elementary step Mo(CO)* → Mo* + CO* on the Si-terminated (112) surface of the tetragonal polymorph of MoSi₂ by rev-vdW-DF2 (remark: this method missed its lab check; the top lies below the separated reactants or products) → activation barrier relative to the adsorbed reactant 1.16 eV
isomerization of the cyclic adsorbate cyclo[CCHCHCHCH]* to ring-opened CHCHCHCHC* on Ru(101̄5) by RPBE//rev-vdW-DF2 → activation barrier relative to the adsorbed reactant 0.78 eV